Simulation summary

Calculations on Sc5Al3N8 (R-3m, no. 166) with LDA yield an average electron effective mass of 0.31 m0.